Simulation summary

compound  symmetry  case  theory  atomic volume [A^3/atom]
intermetallic NiCu3Ag2  P-3m1, No. 164  uniaxial strain ε = +2% along [0001]  DFT-r2SCAN  13.5